crystal  space group  functional  result  lab value
hexagonal YNb3O6 (yttrium niobium oxide)  P6322  r2SCAN  shear modulus 108 GPa; Young's modulus 268 GPa  -
monoclinic Cr2TiO5 (chromium titanium oxide)  C2/c  r2SCAN  density 4.76 g/cm³; energy above competing phases 53 meV/atom; cohesive energy 5.95 eV/atom  -
BaCaAlTaO6  F-43m  HSE06  calculated least direct gap 5.18 eV  -
tetragonal ZrVGe (zirconium vanadium germanide)  I4/mmm  r2SCAN  volume 17 Å³ per atom  -
tetragonal Ca3GeSe4  P4/mmm  r2SCAN+rVV10  density 4.23 g/cm³; cohesive energy 4.46 eV/atom  -
TiTaVO6  I41md  r2SCAN+U  magnetisation 0.00 T; lead of parallel spins over the best other order -1 meV per magnetic atom  -
wurtzite CdO  P63mc  r2SCAN  density 6.57 g/cm³; cohesive energy 3.12 eV/atom  CdO (Fm-3m): density = 8.11 g/cm³ (specific gravity); CdO (rocksalt, Fm-3m): cohesive energy = 3.2 eV per atom
tetragonal K2MgTe4 (potassium magnesium telluride)  I-42d  r2SCAN+rVV10  volume 40 Å³ per atom  -